r2SCAN on HSE06 geometries gives the point defect Ni_Si in sinoite (Si2N2O) (charge 0, spin 2, about C1 symmetry, nucleus: O with 2 Si at 1.61 to 1.63 Å, 3.77 Å from the atom with the most spin) an eQV_zz/h at the ¹⁷O nucleus of -4.93 MHz and a Voronoi spin population of the atom of 0.021 electrons.